Calculated properties

| Formula | Symmetry | System | Theory | Result |
|---|---|---|---|---|
| Mg2NbPd3 | P4/mmm | - | r2SCAN-L | density of electronic states g(E) within roughly 0.4 eV on either side of the Fermi level 0.463 states/eV per atom |
| Ga2AlBi3 | Pmm2 | in the Ga2AlSb3 lattice | HSE06 hybrid DFT | density of electronic states g(E) within roughly 0.4 eV on either side of the Fermi level 0.034 states/eV per atom |
| nickel disilicide | Fm-3m | - | HSE06 hybrid DFT | density of electronic states g(E) within roughly 0.4 eV on either side of the Fermi level 0.239 states/eV per atom |
| InAlBSb3 | Cm | - | DFT (PBEsol) | density of electronic states g(E) within roughly 0.4 eV on either side of the Fermi level 0.135 states/eV per atom |
| PtSSe | P3m1 | at 6 GPa | BEEF-vdW | density of electronic states g(E) within roughly 0.4 eV on either side of the Fermi level 0.254 states/eV per atom |
| Zr2WN3 | C2/m | - | r2SCAN meta-GGA | density of electronic states g(E) within roughly 0.4 eV on either side of the Fermi level 0.360 states/eV per atom; ω_max(Γ) of the simulation cell 598.3 cm-1 |
| Zr2TiNbGe2 | P-4m2 | - | r2SCAN meta-GGA | density of electronic states g(E) within roughly 0.4 eV on either side of the Fermi level 0.561 states/eV per atom; ω_max(Γ) of the simulation cell 323.9 cm-1; excess enthalpy over a mechanical mixture of P4/nmm ZrTiGe and P4/nmm ZrNbGe -14.44 meV atom⁻¹ |
| Ga4Al2N3As3 | P-4m2 | - | LAK | density of electronic states g(E) within roughly 0.4 eV on either side of the Fermi level 0.101 states/eV per atom |
| AuAg4Sn | Pm | - | N12 | density of electronic states g(E) within roughly 0.4 eV on either side of the Fermi level 0.267 states/eV per atom |
| Hf8Rh2AgAu | I4/mmm | biaxially strained by -3% in the (110) plane | DFT (PBEsol) | density of electronic states g(E) within roughly 0.4 eV on either side of the Fermi level 0.607 states/eV per atom; strain-induced change in total energy 23.25 meV atom⁻¹; ⟨σ∥⟩ (tension positive) -6.571 GPa |
| L12 CrPd3 | Pm-3m | under uniaxial strain of -1% in the [001] direction | r2SCAN meta-GGA | density of electronic states g(E) within roughly 0.4 eV on either side of the Fermi level 1.105 states/eV per atom; ω_max(Γ) of the simulation cell 242.6 cm-1; maximum local spin moment 3.567 Bohr magnetons; strain-induced change in total energy 0.435 meV atom⁻¹; stress along the uniaxial loading direction (positive for tension) -0.937 GPa |
| TaGaB | P2_1/m | - | HSE06 hybrid DFT | density of electronic states g(E) within roughly 0.4 eV on either side of the Fermi level 0.260 states/eV per atom; ω_max(Γ) of the simulation cell 884.5 cm-1 |